Simulation summary

formula & system & method & valence angle ∠(N–H–Ga) [degrees] \\
\hline
wurtzite gallium(III) nitride & defect pair of an Al-for-Ga substitution and interstitial H, charge +1, Cs symmetry, atom: the defect's H, with 1 N and 1 Ga as neighbours & r2SCAN & 177 \\